Simulation summary

Q: What does HSE06+D3(BJ) give for antimony incorporated on the sulfur sublattice (Sb_{S}) in 1T-niobium disulphide (substituted fraction x = 1/18)?
A: The density of states N(E) averaged over approximately EF ± 0.4 eV is 0.301 states/eV per atom.

Q: What does MACE-MPA-0 (machine-learned potential) give for CaNbIr2Al [F222]?
A: The mean atomic volume is 19.5 Å3/atom.

Task: estimate the r²SCAN result for the (110) surface of Ba3Zn4Ge2 [C2/m] (16.5 Å film).
Answer: surface energy σ 0.79 J m⁻²

Q: What does r²SCAN give for the (100) surface of MgYSn2 [I4/mmm] (6.8 Å film)?
A: The density of states N(E) averaged over approximately EF ± 0.2 eV is 0.464 states/eV per atom.

Q: What does r²SCAN give for vanadium incorporated on the chromium sublattice (site 1 of 2) in tetragonal AgBiCr2O8 [I-4] (substituted fraction x = 1/8)?
A: The computed widest gap in the density of states around EF is 1.572 eV and the computed ε(lowest unoccupied) − ε(highest occupied) is 0.000 eV.

Task: estimate the GGA-PBEsol result for a (010) film of Co2Ni3As2 (about 11 Å thick (on the ordered crystal's own axes)).
Answer: work function Φ 4.41 eV

Q: What does SCAN+rVV10 give for orthorhombic Cu6BiSbTe8 [Amm2] (remark: doubtful: it includes the strain energy of another functional's geometry)?
A: The mixing energy relative to Cu3BiTe4 and Cu3SbTe4 in the I-42m structure is 0.237 meV atom⁻¹.

Task: estimate the GGA-PBEsol result for trigonal Li3AgLu4Te8 [P-3m1].
Answer: mixing energy relative to LiLuTe2 and AgLuTe2 in the P-3m1 structure 1.813 meV atom⁻¹

Q: What does HSE give for TaNbMo2Co10Al2 [Imm2]?
A: The density of states N(E) averaged over approximately EF ± 0.4 eV is 0.497 states/eV per atom and the mixing energy relative to TaMoCo5Al and NbMoCo5Al in the Amm2 structure is 0.122 meV atom⁻¹.

Task: estimate the GGA-PBEsol result for the rhombohedral Li4BaAs2 (11-20) surface [R-3m] (film 11.1 angstroms in thickness).
Answer: CBM depth below vacuum 2.86 eV

Q: What does r²SCAN give for monoclinic Sr3V2AsO7 [Cm] (middle dopant pair)?
A: The computed widest gap in the density of states around EF is 0.750 eV and the computed ε(lowest unoccupied) − ε(highest occupied) is 0.000 eV.

Q: What does LDA give for a neutral iron-site vacancy (V_{Fe}) (3-fold site) in orthorhombic Fe6B2Si [Immm] (36-site supercell)?
A: The density of states N(E) averaged over approximately EF ± 0.4 eV is 1.069 states/eV per atom, the spin polarisation near the Fermi level is -12.00 %, the total magnetic moment per cell is 28.8 μ_B and the largest single-site spin moment (m_max) is 1.665 μ_B.

Q: What does GGA-PBEsol give for the (010) surface of WIrRh [P21/m] (10.8 Å film)?
A: The work function Φ is 5.18 eV.

Task: estimate the GGA-PBEsol result for a neutral zinc-site vacancy (V_{Zn}) in orthorhombic CoZnSnO4 [Imma] (28-site supercell).
Answer: density of states N(E) averaged over approximately EF ± 0.4 eV 0.239 states/eV per atom, spin polarisation near the Fermi level -70.84 %, total magnetic moment per cell 6.016 μ_B and largest single-site spin moment (m_max) 2.495 μ_B

Task: estimate the MS0 result for monoclinic ordered W0.8Mo0.2S1.2Te0.8 [Cm].
Answer: computed smallest valence-to-conduction band gap at the same k-point 1.344 eV

Q: What does r2SCAN+SOC give for the (100) surface of MgIrP [Pnma] (9.5 Å film)?
A: The work function Φ is 4.47 eV.